Computed values

Q: What does r2SCAN ΔSCF on r2SCAN+rVV10 geometries give for a surface Cu atom (bonded to 9 Cu, and to B and Cl of the adsorbate; 0.1 Å above the adsorbate-free surface's top heavy atom; one of 3 alike) beside intact adsorbed BCl3 on bare Cu(111) slab (θ = 1.14 nm⁻²) (remark: its lab check passed, but had no case like this)?
A: The Cu 2p3/2 core-electron binding energy (CEBE) from E<sub>F</sub> on a scale anchored to one measured line is 932.79 eV, the Cu 2p3/2 CLS relative to the substrate component is -0.01 eV, the Cu 2p3/2 XPS shift due to initial-state effects, measured from the substrate's own peak is 0.03 eV and the Cu 2p3/2 final-state shift vs. the substrate line is -0.04 eV.